Simulation summary

1. orthorhombic (Pca2_1) Hf0.5Zr0.5O2(001) ferroelectric capacitor with Mo(110) electrodes at zero bias, 8 cation planes thick, ordered alloy, bcc Mo strained to fit the film, abrupt single-domain model, polarization counted from cubic fluorite, polarized from bottom to top, with one O vacancy between cation planes 5 and 6 from the bottom, on a site that is fourfold in the bulk, one per 79 Å², neutral cell, planes counted from the interface that the polarization points away from: r2SCAN+rVV10 (remark: not checked against measurements) mean Bader charge per cation in cation plane 1 2.45 e, mean Bader charge per cation in cation plane 2 2.67 e, mean Bader charge per cation in cation plane 3 2.67 e, mean Bader charge per cation in cation plane 4 2.67 e, mean Bader charge per cation in cation plane 5 2.54 e, mean Bader charge per cation in cation plane 6 2.59 e
2. wurtzite Al0.67Sc0.33N(0001) film sandwiched between Al-terminated RuAl(001) electrodes under short-circuit conditions, 8 cation planes thick, ordered alloy with zigzag chains of the rarer cation, CsCl-type RuAl strained to fit the film, abrupt single-domain model, planes counted from the interface that the polarization points away from: r2SCAN+rVV10 (remark: not checked against measurements; the electrode is strained by up to 5.5%) mean Bader charge per cation in cation plane 1 2.21 e, mean Bader charge per cation in cation plane 2 2.22 e, mean Bader charge per cation in cation plane 3 2.23 e, mean Bader charge per cation in cation plane 4 2.23 e, mean Bader charge per cation in cation plane 5 2.23 e, mean Bader charge per cation in cation plane 6 2.22 e
3. ferroelectric o-phase (Pca21) HfO2 (001) layer between two grounded W-terminated WN (0001) contacts, NiAs-structure WN strained onto a film of 8 cation planes, atomically abrupt contacts, single-domain state, zero of polarization at cubic fluorite, plane numbering follows the polarization direction: r2SCAN+rVV10 (remark: not checked against measurements; the electrode is strained by up to 6.7%) mean Bader charge per cation in cation plane 1 2.39 e, mean Bader charge per cation in cation plane 2 2.65 e, mean Bader charge per cation in cation plane 3 2.65 e, mean Bader charge per cation in cation plane 4 2.65 e, mean Bader charge per cation in cation plane 5 2.65 e, mean Bader charge per cation in cation plane 6 2.65 e
4. tetragonal KNbO3(001) thin film (space group P4mm) with palladium (001) top and bottom electrodes shorted together, 16 cation planes thick, ending in NbO2 below and KO above, fcc Pd strained to fit the film, abrupt single-domain model, polarized toward the top interface, reached by spontaneous reversal from the opposite polarity, planes counted from the interface that the polarization points away from: r2SCAN+rVV10 (remark: not checked against measurements) mean Bader charge per cation in cation plane 1 2.66 e, mean Bader charge per cation in cation plane 2 0.84 e, mean Bader charge per cation in cation plane 3 2.84 e, mean Bader charge per cation in cation plane 4 0.83 e, mean Bader charge per cation in cation plane 5 2.84 e, mean Bader charge per cation in cation plane 6 0.83 e
5. shorted SrRuO3(001)/BaTiO3(001)/SrRuO3(001) MFM stack (tetragonal P4mm ferroelectric, RuO2 electrode termination), 17 cation planes thick, ending in BaO, cubic perovskite SrRuO3 strained to fit the film, abrupt single-domain model, with Ca in place of all the outermost cations at its top interface, polarized toward the top interface, planes counted from the interface that the polarization points away from: r2SCAN+rVV10 (remark: not checked against measurements) mean Bader charge per cation in cation plane 1 1.57 e, mean Bader charge per cation in cation plane 2 2.29 e, mean Bader charge per cation in cation plane 3 1.56 e, mean Bader charge per cation in cation plane 4 2.30 e, mean Bader charge per cation in cation plane 5 1.56 e, mean Bader charge per cation in cation plane 6 2.30 e
6. shorted SrRuO3(001)/PbTiO3(001)/SrRuO3(001) MFM stack (tetragonal P4mm ferroelectric, SrO electrode termination), 17 cation planes thick, ending in TiO2, cubic perovskite SrRuO3 strained to fit the film, abrupt single-domain model, with Al in place of all the outermost cations at its top interface, polarized toward the top interface, reached by spontaneous reversal from the opposite polarity, planes counted from the interface that the polarization points away from: r2SCAN+rVV10 (remark: not checked against measurements) mean Bader charge per cation in cation plane 1 2.29 e, mean Bader charge per cation in cation plane 2 1.43 e, mean Bader charge per cation in cation plane 3 2.30 e, mean Bader charge per cation in cation plane 4 1.43 e, mean Bader charge per cation in cation plane 5 2.30 e, mean Bader charge per cation in cation plane 6 1.43 e
7. short-circuited Cu(111)/HfO2(111)/Cu(111) capacitor with the film in the ferroelectric Pca2_1 phase, 6 cation planes thick, fcc Cu strained to fit the film, abrupt single-domain model, polarization counted from cubic fluorite, planes counted from the interface that the polarization points away from: r2SCAN+rVV10 (remark: not checked against measurements; the electrode is strained by up to 6.2%; an electrode reconstructed) mean Bader charge per cation in cation plane 1 2.61 e, mean Bader charge per cation in cation plane 2 2.67 e, mean Bader charge per cation in cation plane 3 2.67 e, mean Bader charge per cation in cation plane 4 2.67 e, mean Bader charge per cation in cation plane 5 2.67 e, mean Bader charge per cation in cation plane 6 2.56 e
8. ferroelectric o-phase (Pca21) HfO2 (001) layer between two grounded N-terminated MoN (0001) contacts, 8 cation planes thick, NiAs-type MoN strained to fit the film, abrupt single-domain model, polarization counted from cubic fluorite, polarity named as it started, planes counted from the interface that the polarization points away from: r2SCAN+rVV10 (remark: not checked against measurements; the electrode is strained by up to 5.7%; the film didn't stay uniform, so its phase and any polarization are only the starting ones; an electrode reconstructed) mean Bader charge per cation in cation plane 1 2.62 e, mean Bader charge per cation in cation plane 2 2.65 e, mean Bader charge per cation in cation plane 3 2.66 e, mean Bader charge per cation in cation plane 4 2.66 e, mean Bader charge per cation in cation plane 5 2.66 e, mean Bader charge per cation in cation plane 6 2.66 e
9. ferroelectric o-phase (Pca21) HfO2 (001) layer between two grounded N-terminated ZrN (111) contacts, monodomain film 8 cation layers thick, rock-salt ZrN strained into registry with it, atomically sharp interfaces, cubic fluorite taken as zero polarization, layer count starting next to the electrode that P points away from: r2SCAN+rVV10 (remark: not checked against measurements; the electrode is strained by up to 6.9%; an electrode reconstructed) mean Bader charge per cation in cation plane 1 2.62 e, mean Bader charge per cation in cation plane 2 2.65 e, mean Bader charge per cation in cation plane 3 2.66 e, mean Bader charge per cation in cation plane 4 2.66 e, mean Bader charge per cation in cation plane 5 2.66 e, mean Bader charge per cation in cation plane 6 2.66 e
10. a shorted capacitor of wurtzite Al0.67Sc0.33N (0001) between TiN(001) electrodes, 8 cation planes thick, ordered alloy with zigzag chains of the rarer cation, rock-salt TiN strained to fit the film, abrupt single-domain model, planes counted from the interface that the polarization points away from: r2SCAN+rVV10 (remark: not checked against measurements; the electrode is strained by up to 5.6%) mean Bader charge per cation in cation plane 1 2.21 e, mean Bader charge per cation in cation plane 2 2.22 e, mean Bader charge per cation in cation plane 3 2.22 e, mean Bader charge per cation in cation plane 4 2.23 e, mean Bader charge per cation in cation plane 5 2.23 e, mean Bader charge per cation in cation plane 6 2.22 e
11. shorted TiN/BaTiO3/TiN ferroelectric capacitor (tetragonal P4mm film, all layers (001)-oriented), 17 cation planes thick, ending in TiO2, rock-salt TiN strained to fit the film, abrupt single-domain model, planes counted from the interface that the polarization points away from: r2SCAN+rVV10 (remark: not checked against measurements; the electrode is strained by up to 6.1%) mean Bader charge per cation in cation plane 1 2.18 e, mean Bader charge per cation in cation plane 2 1.57 e, mean Bader charge per cation in cation plane 3 2.29 e, mean Bader charge per cation in cation plane 4 1.56 e, mean Bader charge per cation in cation plane 5 2.29 e, mean Bader charge per cation in cation plane 6 1.56 e
12. wurtzite-structured AlN(0001) thin film with cobalt (0001) top and bottom electrodes shorted together, 8 cation planes thick, hcp Co strained to fit the film, abrupt single-domain model, planes counted from the interface that the polarization points away from: r2SCAN+rVV10 (remark: not checked against measurements; an electrode reconstructed) mean Bader charge per cation in cation plane 1 2.40 e, mean Bader charge per cation in cation plane 2 2.40 e, mean Bader charge per cation in cation plane 3 2.40 e, mean Bader charge per cation in cation plane 4 2.40 e, mean Bader charge per cation in cation plane 5 2.40 e, mean Bader charge per cation in cation plane 6 2.40 e